## tetragonal Zr₂SiGeO₈ (space group No. 119)
rigid-ion Morse (force field) results
compression modulus: 244 GPa

## Ti6NbBi (space group Amm2)
PBEsol results
compression modulus: 117 GPa

## tetragonal Ti₆Ni₃AgAl₂ (space group No. 107)
EAM (force field) results
compression modulus: 93 GPa

## orthorhombic Nb₅W₃ (space group No. 65)
HSE06 results
compression modulus: 232 GPa

## rhombohedral MgLu₂Ni₉ (space group No. 160)
SevenNet-0 (machine-learned potential) results
compression modulus: 143 GPa

## Li2In4Bi2SeS3 (space group C2)
PBEsol results
compression modulus: 34 GPa

## cubic Sc₆Ga₂N (space group No. 225)
PBEsol results
compression modulus: 86 GPa

## NbV4Fe5 (space group P4/mmm)
r2SCAN results
remark: doubtful
compression modulus: 122 GPa

## In3AsS2 (space group Immm)
PET-MAD-S 1.6 (machine-learned potential) results
compression modulus: 55 GPa

## triclinic Ge₄Se₅O₃ (space group No. 1)
MACE-MPA-0 (machine-learned potential) results
compression modulus: 19 GPa

## hexagonal Y₂CS (space group No. 194)
PBEsol results
compression modulus: 112 GPa

## monoclinic KRhSeS (space group No. 12)
HSE06 results
compression modulus: 65 GPa

## monoclinic La₂Co₂Pb₃GeSi₂ (space group No. 5)
PBEsol results
compression modulus: 85 GPa

## monoclinic WTaMoRu₅ (space group No. 8)
PBEsol results
compression modulus: 304 GPa

## monoclinic Rh₃Ni₇ (space group No. 12)
MACE-MPA-0 (machine-learned potential) results
compression modulus: 213 GPa

## tetragonal Nb₅VW₄ (space group No. 123)
SevenNet-0 (machine-learned potential) results
compression modulus: 234 GPa